When orthorhombic HfNbFe [Imma, No. 74] is calculated with SG4, the Debye temperature (elastic) is 322.2 K.
We ran DFT (LDA) on ZnCu2GeTeSe3 [Cm] and found that its atomic volume is 22.3 Å³/atom.
When monoclinic Li2Pb2S3 [C2/m, No. 12] is calculated with LC-ωPBE, the Debye temperature (elastic) is 221.9 K.
We ran PBEsol+DMFT on cubic LiTiIrSn [F-43m, No. 216] and found that its largest long-lived d-shell local moment in the paramagnetic state is 0.000 μ_B and its largest instantaneous d-shell magnetic moment is 1.604 μ_B.